DFT results

At the LAK on r2SCAN geometries level, a Ga atom (bonded to 5 O; 3.41 Å from the defect) at interstitial H (charge -1; as H on metal; nearest metals Ga at 1.5 Å, Ga at 2.9 Å, Ga at 2.9 Å, Ga at 3.0 Å and Ga at 3.3 Å) in amorphous Ga2O3 (remark: such values missed their lab check; a learned potential made the glass; usually not the lowest form at this charge) shows a quadrupole coupling C_Q of ⁷¹Ga of 12.9 MHz. At the r2SCAN level, a Ga atom (bonded to 4 O at 1.82 to 1.85 Å) in low-density non-crystalline InGaZnO4 (mass density 4.75 g/cm³) (quenched structure 6, no defects) (remark: such values missed their lab check; a learned potential made the glass) shows a quadrupole coupling C_Q of ⁷¹Ga of 10.1 MHz and a field-gradient asymmetry η of 0.54.